## orthorhombic CrRuP (Pnma), +2.4% biaxial strain in the (001) plane
MN12-SX results
net magnetic moment: 0.00 μB/atom

## tetragonal YSc2GaC (P4/mmm), on the lattice of YSc2AlC
DFT-HSE06 results
elastic constant C33: 217.4 GPa
elastic constant C44: 72.97 GPa
Poisson's ratio (Hill average): 0.154
longitudinal speed of sound in a polycrystal: 6.830 km/s
transverse speed of sound in a polycrystal: 4.368 km/s
elastic Debye temperature: 527.5 K

## TiWS2Se2 (P-3m1)
r2SCAN+D3(BJ)-ATM results
formation energy: -1.04 eV/atom

## triclinic C7H5NO5 (P-1), +1.5% biaxial strain in the (001) plane, other dimensions held
rVV10 results
mean electron effective mass: 3.59 m_e

## orthorhombic CoNiSi4 (Pmmn), +3% biaxial strain in the (100) plane, other dimensions held
DFT-PBEsol results
density of states within about 0.4 eV of the Fermi level: 0.230 states/eV per atom
energy relative to the unstrained cell: 27.41 meV/atom
mean in-plane stress, positive in tension: 10.78 GPa

## tetragonal TiPt2Al5 (I4/mmm)
DFT-HSE06 results
density of states within about 0.2 eV of the Fermi level: 0.263 states/eV per atom
shear modulus (Hill average): 76.50 GPa
Young's modulus (Hill average): 193.1 GPa
elastic constant C11: 228.4 GPa
elastic constant C12: 69.67 GPa
elastic constant C13: 94.64 GPa

## monoclinic MgZn2InGaO6 (Pm), +0.5% biaxial strain in the (001) plane
DFT-PBEsol results
mean electron effective mass: 0.19 m_e

## FrCs2Ag3Sb2 (R-3m)
DFT-r2SCAN results
hole mass (harmonic mean over directions): 0.721 m_e
shear modulus (Hill average): 7.30 GPa
Young's modulus (Hill average): 19.29 GPa
elastic constant C11: 27.12 GPa
elastic constant C12: 11.41 GPa

## tetragonal TiNi2Pd (P4/mmm)
DFT-HSE06 results
remark: doubtful: it includes the strain energy of another functional's geometry
formation energy: -0.49 eV/atom

## tetragonal RbKZrCl6 (I-4)
DFT-r2SCAN results
elastic constant C33: 18.21 GPa
elastic constant C44: 4.36 GPa
Poisson's ratio (Hill average): 0.325
longitudinal speed of sound in a polycrystal: 2.667 km/s
transverse speed of sound in a polycrystal: 1.360 km/s
elastic Debye temperature: 147.2 K

## hexagonal KPuCO5 (P63/mmc)
DFT-HSE06 results
net magnetic moment: 0.38 μB/atom

## monoclinic HfSn2S5Se (Cm), at 1.5 GPa
DFT-HSE06 results
theoretical smallest direct gap: 1.834 eV